With PBE, we obtain for rhombohedral Sn4Ge3Si3 (space group R3m) ([11-20]–[0001] shear strain: +5.4%) a D(E) averaged from about 0.2 eV below to about 0.2 eV above EF of 0.105 states/eV per atom, a strain-induced change in total energy of 7.020 meV per atom and a σ_shear of 1.492 GPa.

With rSCAN, we obtain for hcp Sc (space group P63/mmc) a D(E) averaged from about 0.2 eV below to about 0.2 eV above EF of 1.896 states/eV per atom.

Calculations on cubic La2RuMnO6 (space group Fm-3m) with r²SCAN yield a D(E) averaged from about 0.2 eV below to about 0.2 eV above EF of 0.399 states/eV per atom, a degree of spin polarisation around EF of -32.13 % and a highest spin moment of any atom of 2.870 Bohr magnetons.

With PBEsol, we obtain for tetragonal FeZn3Ni3Ge (space group P4mm) a D(E) averaged from about 0.2 eV below to about 0.2 eV above EF of 0.688 states/eV per atom, a degree of spin polarisation around EF of -30.35 % and a highest spin moment of any atom of 2.399 Bohr magnetons.

With PBEsol, we obtain for hexagonal bismuth antimonide (space group P63mc) (remark: doubtful) a D(E) averaged from about 0.2 eV below to about 0.2 eV above EF of 0.310 states/eV per atom and a mean Fermi velocity ⟨vF⟩ of 3.171 10⁵ m/s.

Calculations on rhombohedral GeSi3C3Sn (space group R3m) with r²SCAN yield a D(E) averaged from about 0.2 eV below to about 0.2 eV above EF of 0.210 states/eV per atom.

Calculations on tetragonal IrRhNiAl3 (space group P4mm) with BLYP yield a D(E) averaged from about 0.2 eV below to about 0.2 eV above EF of 0.424 states/eV per atom.

Calculations on orthorhombic La2PdNiSi4 (space group Amm2) with TPSS yield a D(E) averaged from about 0.2 eV below to about 0.2 eV above EF of 0.418 states/eV per atom.

Calculations on orthorhombic MnNiAs (space group Pmm2) with PBE yield a D(E) averaged from about 0.2 eV below to about 0.2 eV above EF of 0.519 states/eV per atom, a degree of spin polarisation around EF of -44.36 % and a highest spin moment of any atom of 2.856 Bohr magnetons.

Calculations on trigonal Ta2Nb2CN3 (space group P3m1) (+0.5% biaxial strain parallel to (0001)) with PBE yield a D(E) averaged from about 0.2 eV below to about 0.2 eV above EF of 0.267 states/eV per atom, a strain-induced change in total energy of 1.093 meV per atom and an average in-plane stress (σxx + σyy)/2 (tensile > 0) of 3.422 GPa.

Calculations on trigonal PtCuAl (space group P3m1) (under 9 GPa pressure) with WC yield a D(E) averaged from about 0.2 eV below to about 0.2 eV above EF of 0.451 states/eV per atom and a mean Fermi velocity ⟨vF⟩ of 6.949 10⁵ m/s.

Calculations on monoclinic PtNi3GeSi3 (space group Pm) (+1.6% biaxial strain parallel to (001)) with PBE yield a D(E) averaged from about 0.2 eV below to about 0.2 eV above EF of 0.303 states/eV per atom, a strain-induced change in total energy of 4.879 meV per atom and an average in-plane stress (σxx + σyy)/2 (tensile > 0) of 3.703 GPa.

With PBE, we obtain for TaW2Mo3 (space group Pm) (+1.5% uniaxial strain along [100]) a D(E) averaged from about 0.2 eV below to about 0.2 eV above EF of 0.447 states/eV per atom.

Calculations on a sheet of SnSTe (at the lattice parameters of MoSTe) with LDA yield a D(E) averaged from about 0.2 eV below to about 0.2 eV above EF of 0.889 states/eV per atom.

Calculations on RhSi (space group P21/c) (-2.25% biaxial strain in the (001) plane) with PBEsol yield a D(E) averaged from about 0.2 eV below to about 0.2 eV above EF of 0.113 states/eV per atom.

Calculations on orthorhombic WTiO4 (space group Cmmm) with PBE+rVV10L yield a D(E) averaged from about 0.2 eV below to about 0.2 eV above EF of 0.603 states/eV per atom.

With r²SCAN, we obtain for orthorhombic Cu3Ni3In2Sb2 (space group Pmm2) (remark: doubtful: the k-mesh, or the interpolation on it, may be too coarse) a D(E) averaged from about 0.2 eV below to about 0.2 eV above EF of 0.355 states/eV per atom.

Calculations on monoclinic Au3Ag2In2Sb3 (space group Pm) with r²SCAN yield a D(E) averaged from about 0.2 eV below to about 0.2 eV above EF of 0.318 states/eV per atom.

Calculations on cubic Ag2PdSn (space group F-43m) (at the lattice parameters of Ag2NiSn) with PBEsol yield a D(E) averaged from about 0.2 eV below to about 0.2 eV above EF of 0.307 states/eV per atom and a mean Fermi velocity ⟨vF⟩ of 10.86 10⁵ m/s.

Calculations on hexagonal Cu2In (space group P63/mmc) (at the lattice parameters of Au2In) with optB86b-vdW yield a D(E) averaged from about 0.2 eV below to about 0.2 eV above EF of 0.313 states/eV per atom.

Calculations on InGaSe2Te (space group Cm) with LDA yield a D(E) averaged from about 0.2 eV below to about 0.2 eV above EF of 0.228 states/eV per atom.

Calculations on L11 PtCu (space group R-3m) (at 9 GPa) with PBEsol yield a D(E) averaged from about 0.2 eV below to about 0.2 eV above EF of 0.402 states/eV per atom, a mean Fermi velocity ⟨vF⟩ of 7.713 10⁵ m/s, an isotropically averaged Drude plasma energy of 7.280 eV, an ab-plane unscreened plasma frequency of 8.160 eV, a c-axis Drude plasma frequency of 5.083 eV and a ⟨ρλ⟩ (orientational average) of 7.818 10⁻¹⁶ Ω m².

With r²SCAN, we obtain for Ag3Sb (space group Pmm2) (+0.5% biaxial strain in the (001) plane) a D(E) averaged from about 0.2 eV below to about 0.2 eV above EF of 0.286 states/eV per atom, a mean Fermi velocity ⟨vF⟩ of 9.371 10⁵ m/s, a strain-induced change in total energy of 0.313 meV per atom and an average in-plane stress (σxx + σyy)/2 (tensile > 0) of 0.460 GPa.

With WC, we obtain for trigonal Pb3SiGe4 (space group P3m1) a D(E) averaged from about 0.2 eV below to about 0.2 eV above EF of 0.342 states/eV per atom.

Calculations on PdRuCo4Pt2 (space group P2/m) with PBEsol yield a D(E) averaged from about 0.2 eV below to about 0.2 eV above EF of 1.300 states/eV per atom, a degree of spin polarisation around EF of -33.60 % and a highest spin moment of any atom of 1.861 Bohr magnetons.

Calculations on orthorhombic V2W2CN3 (space group Pmm2) (+2% biaxial strain parallel to (001)) with PBEsol yield a D(E) averaged from about 0.2 eV below to about 0.2 eV above EF of 0.307 states/eV per atom, a strain-induced change in total energy of 18.48 meV per atom and an average in-plane stress (σxx + σyy)/2 (tensile > 0) of 15.76 GPa.

Calculations on fluorite-type Al2Cu (space group Fm-3m) ((001) biaxial strain, ε∥ = -3%, ε⊥ = 0) with r2SCAN+D4 yield a D(E) averaged from about 0.2 eV below to about 0.2 eV above EF of 0.260 states/eV per atom, a mean Fermi velocity ⟨vF⟩ of 11.73 10⁵ m/s, a strain-induced change in total energy of 23.86 meV per atom and an average in-plane stress (σxx + σyy)/2 (tensile > 0) of -8.883 GPa.

With LDA, we obtain for monoclinic PdNi7 (space group C2/m) a D(E) averaged from about 0.2 eV below to about 0.2 eV above EF of 1.708 states/eV per atom, a degree of spin polarisation around EF of -77.75 % and a highest spin moment of any atom of 0.649 Bohr magnetons.

Calculations on VPtTe4 (space group P2/m) (+0.75% uniaxial strain along [001]) with PBE+D3(BJ) yield a D(E) averaged from about 0.2 eV below to about 0.2 eV above EF of 0.568 states/eV per atom, a degree of spin polarisation around EF of 44.19 %, a highest spin moment of any atom of 1.611 Bohr magnetons, a strain-induced change in total energy of 0.185 meV per atom and a uniaxial stress σ (positive in tension) of 0.344 GPa.

Calculations on tetragonal NiCuAl2 (space group P4mm) with PBE yield a D(E) averaged from about 0.2 eV below to about 0.2 eV above EF of 0.312 states/eV per atom and a mean Fermi velocity ⟨vF⟩ of 6.797 10⁵ m/s.

Calculations on rhombohedral InGaP2 (space group R-3m) with PBEsol yield a D(E) averaged from about 0.2 eV below to about 0.2 eV above EF of 0.530 states/eV per atom and a mean Fermi velocity ⟨vF⟩ of 7.159 10⁵ m/s.

Calculations on tetragonal BaCaPd4P4 (space group I4/mmm) with r²SCAN yield a D(E) averaged from about 0.2 eV below to about 0.2 eV above EF of 0.302 states/eV per atom.